First-principles data

B3LYP-D4/C-PCM with 12 explicit outer waters gives the aqueous [Ga(C<sub>2</sub>O<sub>4</sub>)<sub>3</sub>]³⁻ ion (octahedral, singlet, ligand bound by 6 carboxyl O; ligand, in any protonation state: oxalate) an avg. d(Ga–O_carboxyl) of 1.989 Å, a number of hydrogen bonds donated to outer-sphere water molecules of 0.00 and a number of hydrogen bonds accepted from outer-sphere water molecules of 11.